{"formula": "C2TiV", "sg": "R-3m", "xc": "PBE", "magnetic moment per atom [Bohr magnetons per atom]": 0.00}
{"formula": "Mg2O6TeTi", "sg": "P-3", "xc": "r2SCAN+rVV10", "magnetic moment per atom [Bohr magnetons per atom]": 0.00}
{"formula": "BGdIrNi3", "sg": "Cmmm", "xc": "r2SCAN", "magnetic moment per atom [Bohr magnetons per atom]": 1.15}
{"formula": "thiospinel CoNi2S4", "sg": "Fd-3m", "xc": "r2SCAN", "magnetic moment per atom [Bohr magnetons per atom]": 0.10}
{"formula": "Mn2Pd", "sg": "Pnma", "xc": "r2SCAN", "magnetic moment per atom [Bohr magnetons per atom]": 0.07}
{"formula": "LaYNi4", "sg": "F-43m", "xc": "r2SCAN", "magnetic moment per atom [Bohr magnetons per atom]": 0.00}
{"formula": "BNiV", "sg": "P-62m", "xc": "r2SCAN", "magnetic moment per atom [Bohr magnetons per atom]": 0.00}
{"formula": "FeGeRh", "sg": "Pnma", "xc": "PBE", "magnetic moment per atom [Bohr magnetons per atom]": 0.00}
{"formula": "Ge2N3Na", "sg": "C2/c", "xc": "r2SCAN", "magnetic moment per atom [Bohr magnetons per atom]": 0.00}
{"formula": "InIr3S5", "sg": "Pmn21", "xc": "r2SCAN", "magnetic moment per atom [Bohr magnetons per atom]": 0.00}
{"formula": "Cl4HgPb", "sg": "I41/a", "xc": "HSE06+D3", "magnetic moment per atom [Bohr magnetons per atom]": 0.00}
{"formula": "As2K2Ni", "sg": "Cmcm", "xc": "r2SCAN+rVV10", "magnetic moment per atom [Bohr magnetons per atom]": 0.00}